First-principles data

Within HSE06 on r2SCAN geometries, an O atom (bonded to 4 Zn; 3.72 Å from the defect) (the higher in coupling of 2 such) at an O vacancy (charge +2; the missing O was bonded to 2 Ga and 1 Zn; nearest metals Ga at 2.1 Å, Zn at 2.6 Å, Zn at 3.0 Å, Ga at 3.3 Å and Zn at 3.4 Å) in amorphous Ga-Zn oxide (Ga:Zn = 1:5) (remark: such values missed their lab check; a learned potential made the glass; the sign means little, as η is near 1) is found to have a C_Q(¹⁷O) of 2.68 MHz.
The (Y_La–N_O) defect complex in hexagonal lanthanum sesquioxide (charge 0, spin 1/2, on the O site with 6 La at a mean 2.73 Å, about Cs symmetry, nucleus: La with 6 O at 2.36 to 2.76 Å and 1 N at 2.77 Å, 2.77 Å from the atom with the most spin, mean of 2 alike) was studied in r2SCAN on HSE06 geometries (remark: the isotropic part lacks core polarization), where its ¹³⁹La isotropic hyperfine coupling constant equals 14.7 MHz and its axial component T of the ¹³⁹La A-tensor (A∥ = a_iso + 2T) equals 12.3 MHz.
Within DFT (r2SCAN), C on O's site in HfO2 (space group Pca21) (on the O site with 4 Hf neighbours at a mean 2.18 Å, net spin 0 μB at charge +4 and 1 μB at charge +3, in a metastable form at charge +4) (remark: it has rearranged away from the named sites; this method missed its lab check) is found to have a charge-state transition level (4+/3+) referenced to the VBM of 1.59 eV and a charge-state transition level (4+/3+) under the CBM of 3.34 eV.
the gas-phase adduct of Nb(OH)2Cl3 with H2O preceding protonolysis to Nb(OH)3Cl2 and HCl (multiplicity = 1) was studied in ωB97X-D3(BJ), where its Nb–Cl distance (bond broken in the reaction) equals 2.35 Å, its Mayer bond order (MBO) of the Nb–Cl bond cleaved during the reaction equals 0.99, its H–O distance (bond broken in the reaction) equals 0.97 Å, its Mayer bond order (MBO) of the H–O bond cleaved during the reaction equals 0.94, its distance between the Nb and O atoms that become bonded in the reaction equals 2.35 Å and its Nb–O Mayer BO (bond made in the reaction) equals 0.34.